Q: What does optB88-vdW//r2SCAN+rVV10 give for RuO4 adsorbed on bare Mo(110) slab (1.12 nm² cell) (remark: not checked against measurements)?
A: The adsorption energy for molecular (undissociated) adsorption, negative if favourable is -8.19 eV.

Q: What does rev-vdW-DF2//r2SCAN+rVV10 give for MoOCl4 adsorbed on a full inhibitor layer of (dimethylamino)trimethylsilane (bound by SiMe3(NMe2) → SiC5H14N* + ½ H2; 2.0 per nm²), less one molecule per cell, on bare W(110) slab (1.48 nm² cell) (remark: not checked against measurements)?
A: The adsorption energy for molecular (undissociated) adsorption, negative if favourable is -5.37 eV.

Q: What does optB88-vdW//r2SCAN+rVV10 give for RuO4 adsorbed on β-Si3N4(0001) with 6.0 Si-H and 6.0 NH per nm² (1.50 nm² cell) (remark: not checked against measurements; an electron probably moves on adsorption)?
A: The adsorption energy for molecular (undissociated) adsorption, negative if favourable is -0.57 eV.

Task: estimate the rev-vdW-DF2//r2SCAN+rVV10 result for bis(tert-butylimido)bis(dimethylamido)molybdenum adsorbed on a full inhibitor layer of (dimethylamino)trimethylsilane (bound by SiMe3(NMe2) + H* → SiC3H9* + C2H7N; 2.8 per nm²), less one molecule per cell, on amorphous SiO2 with 4.1 OH per nm² (1.45 nm² cell) (remark: not checked against measurements; one patch of a glass that a learned potential made; the slab has a lower form).
Answer: adsorption energy for molecular (undissociated) adsorption, negative if favourable -0.65 eV

Q: What does rev-vdW-DF2//r2SCAN+rVV10 give for bis(cyclopentadienyl)ruthenium adsorbed on a full inhibitor layer of trimethoxy(propyl)silane (bound by Si(nPr)(OMe)3 → SiC6H15O3* + ½ H2; 1.9 per nm²), less one molecule per cell, on bare Ru(0001) slab (1.57 nm² cell) (remark: not checked against measurements; it binds more strongly between the inhibitors)?
A: The adsorption energy for molecular (undissociated) adsorption, negative if favourable is -0.90 eV.

Q: What does rev-vdW-DF2//r2SCAN+rVV10 give for tetrakis(dimethylamido)hafnium adsorbed on a full inhibitor layer of 1,3-dimethylimidazol-2-ylidene (bound by IMe + H* → C5H9N2*; 0.8 per nm²) on amorphous HfO2 with 6.7 OH/nm² (1.19 nm² cell) (remark: not checked against measurements; crowded by its periodic images; one patch of a glass that a learned potential made)?
A: The adsorption energy for molecular (undissociated) adsorption, negative if favourable is -1.68 eV.

Q: What does optB88-vdW//r2SCAN+rVV10 give for tetrakis(dimethylamido)hafnium adsorbed on a full inhibitor layer of methanethiol (bound by MeSH → CH3S* + ½ H2; 6.1 per nm²) on bare Cu(111) slab (1.48 nm² cell) (remark: not checked against measurements)?
A: The adsorption energy for molecular (undissociated) adsorption, negative if favourable is -0.88 eV.

Q: What does optB88-vdW//r2SCAN+rVV10 give for FC6H4NH2 adsorbed on amorphous Al2O3 with 7.2 OH/nm² (1.11 nm² cell) (remark: not checked against measurements; one patch of a glass that a learned potential made; the slab has a lower form)?
A: The adsorption energy for molecular (undissociated) adsorption, negative if favourable is -1.52 eV.

Q: What does optB88-vdW//r2SCAN+rVV10 give for bis(ethylcyclopentadienyl)ruthenium adsorbed on a full inhibitor layer of trimethoxy(propyl)silane (bound by Si(nPr)(OMe)3 + H* → SiC5H13O2* + CH4O; 2.0 per nm²), less one molecule per cell, on amorphous TiO2 with 4.1 OH/nm² (1.46 nm² cell) (remark: not checked against measurements; one patch of a glass that a learned potential made)?
A: The adsorption energy for molecular (undissociated) adsorption, negative if favourable is -1.20 eV.

Q: What does rev-vdW-DF2//r2SCAN+rVV10 give for MoCl5 adsorbed on a full inhibitor layer of acetylacetone (enol) (bound by Hacac → C5H7O2* + ½ H2; 3.4 per nm²), less one molecule per cell, on bare (100) face of TiN (1.78 nm² cell) (remark: not checked against measurements)?
A: The adsorption energy for molecular (undissociated) adsorption, negative if favourable is -2.55 eV.

Q: What does r2SCAN+rVV10 give for HfCl4 adsorbed on a full inhibitor layer of bis(dimethylamino)dimethylsilane (bound by SiMe2(NMe2)2 → SiC6H17N2* + ½ H2; 0.7 per nm²) on bare Co(0001) (1.47 nm² cell) (remark: not checked against measurements)?
A: The adsorption energy for molecular (undissociated) adsorption, negative if favourable is -2.40 eV.

Q: What does r2SCAN+rVV10 give for Mo(CO)6 adsorbed on Si0.5Ge0.5(100)-2×1 surface with one hydrogen atom bonded to each end of every dimer (1.22 nm² cell) (remark: not checked against measurements; one random arrangement of the alloy)?
A: The adsorption energy for molecular (undissociated) adsorption, negative if favourable is -0.43 eV.